r2SCAN on r2SCAN+rVV10 geometries predicts that an O atom (in ClMoO2; bonded to Mo, and to Si of the surface) of reacted MoO2Cl2 (split into ClMoO2 (on Ge and Si) and Cl (on Si)) on (100)-oriented Si$_{0.5}$Ge$_{0.5}$ with a bare surface (tilted dimers, p(2×2) superstructure) (adsorbed at an areal density of 0.82/nm²) (remark: one random arrangement of the alloy; other products may be lower; less sure, as electrons probably drifted into a level that the hole pulls down) has a Bader charge of O (with the core hole, counting its charge) of -0.83 e and an adsorbate's gain of Bader electrons with the core hole (which overstates the charge transfer) of 0.45.

r2SCAN on r2SCAN+rVV10 geometries predicts that a surface O atom (bonded to 2 Zr; 0.2 Å below the surface's top heavy atom; one of 4 alike) of F-terminated monoclinic ZrO$_2$(001) (7.5 bridging F/nm²) has a Bader charge of O (ground state) of -1.17 e and a Bader charge of O (with the core hole, counting its charge) of -0.72 e.

DFT (r2SCAN) gives Sn on Zn's site next to interstitial H in wurtzite ZnO (P63mc) (charge +1) a Bader charge of O (one atom 0.9 Å from the defect's centre) of -1.27 e, a Bader charge of Zn (mean over 2 atoms 2.1 Å from the defect's centre) of 1.26 e, a Bader charge of Zn (one atom 2.2 Å from the defect's centre) of 1.27 e, a Bader charge of O (mean over 3 atoms 3.3 Å from the defect's centre) of -1.28 e, a Bader charge of Zn (one atom 3.3 Å from the defect's centre) of 1.27 e and a Bader charge of O (mean over 3 atoms 3.4 Å from the defect's centre) of -1.28 e.

DFT (r2SCAN) gives P on In's site in bixbyite In2O3 (Ia-3) (charge +2, on the In site with 6 O at 2.13 to 2.23 Å, atom: O with 1 P at 1.56 Å, 1.6 Å from the defect) a Bader charge of O (ground state) of -1.50 e and a change in the Bader charge of O (from the perfect crystal) of -0.21 e.

r2SCAN on r2SCAN+rVV10 geometries predicts that a surface O atom (bonded to Si, and to Al of the adsorbate; 0.3 Å below the adsorbate-free surface's top heavy atom) beside the adsorbed product of the step O-AlEt2* + NH3 → O-AlEt(NH2)* + C2H6 (earlier: AlEt3 monomer binds at O-H and loses Et as C2H6) on low-cristobalite SiO$_2$ (101) facet terminated by single silanols at 4.9/nm² (adsorbed at an areal density of 0.61/nm²) (remark: the product may have lower forms) has a Bader charge of O (ground state) of -1.63 e and a Bader charge of O (with the core hole, counting its charge) of -0.89 e.

DFT (r2SCAN) predicts that Ru replacing Hf (RuHf) in monoclinic HfO$_2$ (charge -2, atom: O with 3 Hf at 2.06 to 2.11 Å, 2.9 Å from the defect) has a Bader charge of O (ground state) of -1.30 e and a change in the Bader charge of O (from the perfect crystal) of 0.05 e.

r2SCAN on r2SCAN+rVV10 geometries gives an O atom (bonded to Mo, and to Zn of the surface) of intact adsorbed MoO2Cl2 on non-crystalline InGaZnO$_4$ carrying 6.9 OH per nm² of surface (adsorbed at an areal density of 0.86/nm²) (remark: one small patch, and a learned potential made the glass; the surface is metastable, as it has a lower form; partly dissociated, with a bond stretched by over 18%; at best metastable, as a reacted form is lower; a bond of the surface opens) a Bader charge of O (ground state) of -0.88 e, a Bader charge of O (with the core hole, counting its charge) of -0.59 e and an adsorbate's gain of Bader electrons with the core hole (which overstates the charge transfer) of 0.35.

DFT (r2SCAN) predicts that an added O atom (bonded to 6 Ti at 2.02 to 2.11 Å; 2.1 Å into the electrode from the electrode's outer plane) at O on C's site (2.1 Å into the electrode from the electrode's outer plane) in a stack of monoclinic HfO2(001) between Ti3AlC(001) electrodes (remark: one small model of the interface; the stack's own moments are left out) has a Bader charge of O (ground state) of -1.53 e.

r2SCAN on r2SCAN+rVV10 geometries gives a surface O atom (bonded to 2 Ti, and to Ti of the adsorbate; 0.9 Å below the adsorbate-free surface's top heavy atom) beside the adsorbed product of the step O-H* + TiCl4 → O-TiCl3* + HCl on hydroxyl-covered anatase TiO$_2$(001) with a terminal OH density of 4.7 × 10¹⁴ cm⁻² (adsorbed at an areal density of 0.78/nm²) (remark: the real surface's full reconstruction is left out; the product may have lower forms) a Bader charge of O (ground state) of -1.13 e and a Bader charge of O (with the core hole, counting its charge) of -0.74 e.

r2SCAN on r2SCAN+rVV10 geometries predicts that an O atom (in C3H6O2; bonded to H and C) of reacted EtCOOH (inserted into a surface Si-Si bond) on (2×1)-reconstructed Si(100) surface with each dimer atom capped by one H (adsorbed at an areal density of 0.85/nm²) (remark: other products may be lower) has a Bader charge of O (ground state) of -1.19 e, a Bader charge of O (with the core hole, counting its charge) of -0.72 e and an adsorbate's gain of Bader electrons with the core hole (which overstates the charge transfer) of 0.23.

DFT (r2SCAN) predicts that Ni replacing Al (NiAl) in α-Al$_2$O$_3$ (R$\bar{3}$c, No. 167) (charge +1, atom: O with 1 Ni at 1.88 Å and 3 Al at 1.88 to 2.03 Å, 1.9 Å from the defect) has a Bader charge of O (ground state) of -1.39 e and a change in the Bader charge of O (from the perfect crystal) of 0.29 e.

r2SCAN on r2SCAN+rVV10 geometries predicts that an O atom (bonded to H and C, and to Mo of the surface; donating an H bond to O) of intact adsorbed acetylacetone (enol) on bare Mo(110) surface (adsorbed at an areal density of 0.89/nm²) has a Bader charge of O (ground state) of -1.20 e, a Bader charge of O (with the core hole, counting its charge) of -0.79 e and an adsorbate's gain of Bader electrons with the core hole (which overstates the charge transfer) of 0.66.